Calculated properties

According to r²SCAN, orthorhombic As1 Ho1 S1 [Pnma, orthorhombic] (at T = 300 K) has a median speed of the phonons responsible for heat conduction along the easiest heat-flow direction of 1.7 km/s and a κ-weighted median phonon lifetime for transport along the most conductive direction of 11 ps.
According to r2SCAN+U, alpha-PbO2-type MnF₂ (at T = 300 K) has a phononic part of the thermal conductivity for heat flow along the crystallographic a axis of 4.0 W m-1 K-1, a κL along b of 3.9 W m-1 K-1 and a phonon thermal conductivity parallel to c of 4.6 W m-1 K-1. Experiment gives MnF2 (P42/mnm) a thermal conductivity of 7.7 W/(m K) (single crystal, along a, 300 K).
According to r2SCAN+rVV10, monoclinic C₈H₁₆Au₂N₈Zn [C2/m, monoclinic] has a first moment of the normalized zinc partial phonon density of states of 140 cm-1, a first moment of the normalized gold partial phonon density of states of 79 cm-1, a first moment of the normalized carbon partial phonon density of states of 758 cm-1, a first moment of the normalized nitrogen partial phonon density of states of 582 cm-1 and a first moment of the normalized hydrogen partial phonon density of states of 1739 cm-1.
According to r2SCAN+SOC, p-type transport in orthorhombic Cu1 Na1 S3 Ti1 [Pnma, orthorhombic] (remark: The undoped crystal's own electrons and holes change the coefficient by 10 μV/K or more up to 10¹⁸ per cm³ at 300 K, up to 10²⁰ at 600 K and up to 10²⁰ at 900 K, and the second set's often at heavier doping and lower temperature too. Those values hang on the gap, and on giving electrons and holes the same relaxation time. r2SCAN usually makes a gap too narrow. HSE06 gives these bands a gap of 0.96 eV) has a peak thermoelectric power factor per relaxation time at 300 K of 9.7 ×10¹⁰ W/(m K² s), a peak thermoelectric power factor per relaxation time at 600 K of 16 ×10¹⁰ W/(m K² s) and a peak thermoelectric power factor per relaxation time at 900 K of 19 ×10¹⁰ W/(m K² s).
According to r2SCAN+U, triclinic Ba1 C2 Fe1 O6 [P-1, triclinic] (remark: has imaginary modes) has a largest imaginary phonon frequency of -66 cm-1, a maximum phonon frequency of 1565 cm-1 and a highest zone-centre LO frequency of 1565 cm-1.
At the HSE06+SOC level, p-type transport in trigonal ordered Ba₀.₅Sr₀.₅ZnOTe [P3m1, trigonal] shows a Seebeck coefficient at 600 K and a carrier concentration of 1e+18 cm⁻³ of 520 μV/K, a Seebeck coefficient at 600 K and a carrier concentration of 1e+19 cm⁻³ of 324 μV/K, a Seebeck coefficient at 600 K and a carrier concentration of 1e+20 cm⁻³ of 143 μV/K and a Seebeck coefficient at 600 K and a carrier concentration of 1e+21 cm⁻³ of 40 μV/K.
At the r²SCAN level, hexagonal Ca1 Ni2 Si1 [P6₃/mmc, hexagonal] shows an electron-phonon interaction constant λel-ph of 0.34, a percentage of the electron-phonon coupling constant λ from the three lowest branches of 19 %, a superconducting transition temperature of 0.00 K, a Tc^aniso of 0.13 K, a phonon-enhanced Sommerfeld coefficient of 6.8 mJ/(K² mol of formula units) and a N(EF) for both spins of 0.54 per eV per atom.
According to r²SCAN, NaAg3O2 [Ibam] (at 300 K) has a 50% thermal conductivity accumulation frequency at 100 nm grain size of 51 cm-1 and a 90% thermal conductivity accumulation frequency at 100 nm grain size of 210 cm-1.